Calculated properties

Hf7N4Ta (P3m1) (with the lattice vectors of TaNb7N4) was studied in r2SCAN, where its mean distance to the closest neighbouring atom equals 2.181 Å and its Hf-site bond length averaged over the 3 nearest neighbours equals 2.189 Å.